* 4H-silicon carbide, point defect Mo_Si, Si_k site, net magnetic moment 1 μB when the charge is +1 and 2 μB when it is 0: HSE06 + one-dimensional multiphonon theory (remark: other routes probably dominate; such values missed their lab check badly, and real capture can be far faster) electron capture cross-section σ_n at room temperature via direct multiphonon emission, defect charge q = +1 before capture 1.9e-23 cm², electron capture cross-section σ_n at 150 K via direct multiphonon emission, defect charge q = +1 before capture 2.2e-23 cm², electron capture cross-section σ_n at 450 K via direct multiphonon emission, defect charge q = +1 before capture 3.5e-23 cm², electron trapping coefficient at room temperature via direct multiphonon emission, trap charge state +1 prior to capture 3.7e-16 cm³/s, thermal activation energy of σ_n near 300 K, electron capture at q = +1 0.02 eV
* gallium nitride, point defect Cd_Ga, net magnetization 1 μB (q = 0), 0 μB (q = -1): HSE06 + one-dimensional multiphonon theory (remark: from an extrapolated curve; near or past the s-wave limit, so it only shows fast capture; such values missed their lab check badly, and real capture can be far faster) direct multiphonon hole capture cross-section at room temperature, charge state -1 7.5e-13 cm², direct multiphonon hole capture cross-section at 150 K, charge state -1 1.4e-12 cm², direct multiphonon hole capture cross-section at 450 K, charge state -1 5.3e-13 cm², nonradiative hole capture coefficient at room temperature, direct multiphonon emission, for a centre initially in charge state -1 7.6e-06 cm³/s, thermal activation energy of σ_p near 300 K, hole capture by the defect in charge state -1 -0.02 eV
* monoclinic hafnia, point defect Pd_Hf, net magnetization 2 μB (q = +2), 1 μB (q = +1): DD-r2SCAN + one-dimensional multiphonon theory with HSE06 coupling (remark: the host also self-traps holes; such values missed their lab check badly, and real capture can be far faster) direct multiphonon hole capture cross-section at room temperature, charge state +1 1.1e-17 cm²
* silicon, point defect Co_i, net magnetization 2 μB (q = +1), 1 μB (q = 0): r2SCAN + one-dimensional multiphonon theory with HSE06 coupling (remark: the spin is unsure; such values missed their lab check badly, and real capture can be far faster) direct multiphonon hole capture cross-section at room temperature, charge state 0 1.7e-24 cm²
* IGZO (P2/m), point defect W_In, ordered-cation cell, In site, coordination number 6 (O), d_avg = 2.19 Å, M = 1 μB (q = +2), M = 2 μB (q = +1): r2SCAN + one-dimensional multiphonon theory with HSE06 coupling (remark: one charge would lose its carrier to a band; such values missed their lab check badly, and real capture can be far faster) direct multiphonon hole capture cross-section at room temperature, charge state +1 1.4e-22 cm²
* beta-silicon nitride, nearest-neighbor Ge_Si–V_N pair, 3-fold Si-coordinated N site, mean distance 1.73 Å, total magnetic moment 0 μB for q = +1 and 1 μB for q = 0, metastable configuration for q = +1: HSE06 + one-dimensional multiphonon theory (remark: from an extrapolated curve; other routes probably dominate; depends on where the coupling is taken; such values missed their lab check badly, and real capture can be far faster) electron capture cross-section σ_n at room temperature via direct multiphonon emission, defect charge q = +1 before capture 1.1e-22 cm², electron capture cross-section σ_n at 150 K via direct multiphonon emission, defect charge q = +1 before capture 2.6e-23 cm², electron capture cross-section σ_n at 450 K via direct multiphonon emission, defect charge q = +1 before capture 8e-22 cm², electron trapping coefficient at room temperature via direct multiphonon emission, trap charge state +1 prior to capture 1.5e-15 cm³/s, thermal activation energy of σ_n near 300 K, electron capture at q = +1 0.10 eV
* alpha-quartz silica, point defect Ga_Si, net magnetization 2 μB (q = +1), 1 μB (q = 0), metastable geometry for q = 0: DD-r2SCAN + one-dimensional multiphonon theory with HSE06 coupling (remark: from an extrapolated curve; such values missed their lab check badly, and real capture can be far faster) direct multiphonon hole capture cross-section at room temperature, charge state 0 5.6e-15 cm²